Computed values

Within DFT (PBEsol), SrPtSn2Si (I4mm) is found to have an electronic density of states near the Fermi level (within about 0.2 eV) of 0.278 states/eV per atom, a modulus of rigidity (Hill average) of 34.32 GPa, an E_Hill of 90.02 GPa, a stiffness matrix element C11 of 120.5 GPa, a stiffness matrix element C12 of 49.40 GPa and a stiffness matrix element C13 of 63.59 GPa. Within DFT (PBEsol), BaInGa3 (I-4m2) is found to have an electronic density of states near the Fermi level (within about 0.2 eV) of 0.242 states/eV per atom. Within r²SCAN+rVV10, AlRhNi2 (No. 123) is found to have an electronic density of states near the Fermi level (within about 0.2 eV) of 0.719 states/eV per atom, a ⟨v_F⟩ of 3.605 10⁵ m/s, a degree of spin polarisation around E_F of -24.70 % and a maximum spin magnetic moment on a single atom of 0.531 μB. Within r²SCAN+SOC, CuNb (No. 194) is found to have an electronic density of states near the Fermi level (within about 0.2 eV) of 0.534 states/eV per atom and a ⟨v_F⟩ of 2.960 10⁵ m/s.